DFT results

Crystal  System  Method  Remark  Transition level above the valence band top at +2% biaxial strain in the (001) plane in the most favourable orientation (0/-1) [eV]
rock-salt magnesium oxide  B_Mg-V_Mg associate, in its lowest form at each charge  HSE06  the supercell may bias an open shell's anisotropy; a charge isn't stable at this strain; not checked against measurements  0.585